Calculated properties

Within r2SCAN, an O atom (bonded to 2 Ga and 1 Zn; 3.84 Å from the defect) at interstitial H (charge -1; as a hydroxyl; nearest metals Zn at 2.3 Å, Zn at 2.5 Å, Zn at 2.6 Å, In at 2.7 Å and Ga at 3.3 Å) in amorphous InGaZnO4 (remark: not checked against measurements; a learned potential made the glass; it may ionize in a larger cell; metals trap two of the electrons, and in HSE06 such forms are almost never as stable as charge +1; without the cell's charged background, about 0.2 eV higher per unit of positive charge; with the core hole its sign may differ) is found to have an initial-state O 1s binding-energy shift (relative to its element's mean in the defect-free film) of 0.39 eV and an initial-state O 1s binding-energy shift (relative to the same atom without the defect) of 0.30 eV.